According to r2SCAN+rVV10, the reaction butanal → C4H7O* + H* (by C-H scission, with the H going to the surface's N) on pristine (100) surface of TiN (A = 1.16 nm² per cell) has a Bader charge of the reacting Ti atom at the transition state of 1.84 e, a Bader charge of the reacting N atom at the transition state of -1.73 e, a Bader charge of the reacting C atom at the transition state of -0.23 e and a Bader charge of the reacting H atom at the transition state of 0.30 e.